Simulation summary

PBE0-D3(BJ)/SMD//B3LYP-D4 run on reaction Si(SiH3)2F-SiH3 + HF2⁻ (Si-Si cleavage, aqueous, Si cluster model), with 3 extra explicit water molecules and 1 M etchant, via an associative route (remark: this method missed its lab check; B3LYP-D4 and ωB97M-V disagree, so the saddle may be misplaced) finished: activation free energy at 25 °C (largest rise from the reactants or any earlier minimum) = 87.0 kJ mol⁻¹, log10 of the Eyring rate constant per bond (s⁻¹) at 25 °C and 1 M etchant = -2.5
HISS run on O-site N in amorphous In-Ga mixed oxide ([In]:[Ga] = 1:5), relative to half a molecule each of N2 and O2, electron chemical potential at the CBM, O site originally bonded to Ga at 1.84, 1.90 and 1.98 Å (remark: a learned potential made the glass; not checked against measurements, and a related check on crystals missed; one site in one model; includes a lasting rearrangement of the glass) finished: E^f (q = -1) = 3.31 eV
r²SCAN run on InGaZnO4 (amorphous), O atom (bonded to 1 Ga and 2 Zn; to 1 Ga and 3 Zn without the defect; 2.96 Å from the defect) at an O vacancy (charge +2; the missing O was bonded to 2 In, 1 Ga and 1 Zn; nearest metals Zn at 2.5 Å, In at 2.5 Å, Ga at 2.7 Å, In at 2.8 Å and Zn at 3.1 Å) (remark: such values missed their lab check; a learned potential made the glass) finished: C_Q (e²qQ/h) of ¹⁷O = 4.27 MHz, quadrupolar asymmetry parameter η_Q = 0.67
PBE0-D3(BJ)/SMD//B3LYP-D4 run on Ge-H bond cleavage in GeH(SiH3)2-H (SiGe cluster model) by aqueous HF, direct mechanism with no adduct intermediate, 3 additional explicit waters, etchant concentration 1 mol/L (remark: this method missed its lab check) finished: Gibbs free energy of association of the separated reactants into the reactant complex at 25 °C = 27.8 kJ mol⁻¹, Gibbs energy of the activated complex minus that of the isolated reactants at 25 °C (Ge–F formation and Ge–H rupture with 4-fold hydrogen transfer) = 143.6 kJ mol⁻¹, product-complex free energy at 25 °C, referenced to the free reactants = 35.2 kJ mol⁻¹
r2SCAN ΔSCF on r2SCAN+rVV10 geometries run on α-cristobalite SiO2(101) with 4.9 single silanols per nm², O atom (in C4H15HfN2O3Si; bonded to Si and Hf; accepting an H bond from O) of the adsorbed product of the step Hf-O-H* + SiH(NMe2)3 → Hf-O-SiH(NMe2)2* + HNMe2 (earlier: HfCl4 binds at O-H and loses Cl as HCl, then H2O replaces the grafted group's Cl with OH, releasing HCl (three times)), coverage 0.61 per nm² (remark: its lab check passed, but had no case like this; the product may have lower forms) finished: BE(O 1s) relative to E_vac of the surface prior to adsorption (single-line experimental calibration) = 536.77 eV, oxygen 1s core-electron binding energy shift (ΔCEBE) from the same level in the substrate = -1.21 eV, O 1s BE shift from the substrate line (initial-state part only) = -0.61 eV, relaxation contribution to the O 1s chemical shift with respect to the substrate peak = -0.60 eV
scalar-relativistic r2SCAN run on isolated neutral Ca–Mn atom pair, lowest state found, E(AB) − E(A) − E(B) (remark: not checked against measurements) finished: interatomic potential energy U(r) at r = 0.2 Å = 9478.2 eV, interatomic potential energy U(r) at r = 0.25 Å = 5914.6 eV, interatomic potential energy U(r) at r = 0.3 Å = 3837.2 eV, interatomic potential energy U(r) at r = 0.35 Å = 2570.0 eV, interatomic potential energy U(r) at r = 0.4 Å = 1787.1 eV, interatomic potential energy U(r) at r = 0.45 Å = 1290.7 eV
ωB97M-V/SMD//B3LYP-D4 run on fifth intermediate in the aqueous cleavage of the Si-N bond of SiF3-NHSiH3 (a cluster model of silicon nitride) by NH2O⁻, 3 further explicit waters, etchant at 1 mol/L, associative path; at this point: adduct finished: Wiberg index of the scissile Si–N bond to the leaving group = 0.39, IAO charge on the central Si atom = 1.91 e, IAO partial charge of the leaving nitrogen atom = -0.94 e
HISS run on O interstitial near the amorphous Al2O3/amorphous InGaZnO4 interface, charge-dependent bonding (0: 2 Al + 1 O, -2: 3 Al), 5.0 Å within a-Al2O3 from interface 2 (remark: one site in one model; a metastable level in HSE06; not converged with the cell's size; the same calculation in HSE06 missed its lab check) finished: E(0/-1) − E_V, with E_V of amorphous InGaZnO4 = 3.09 eV, E(-1/-2) − E_V, with E_V of amorphous InGaZnO4 = 2.31 eV